We ran r2SCAN+SOC on YbGa<sub>2</sub>Al<sub>2</sub> [I4/mmm, No. 139] and found that its formation energy from the elements is -0.43 eV atom⁻¹.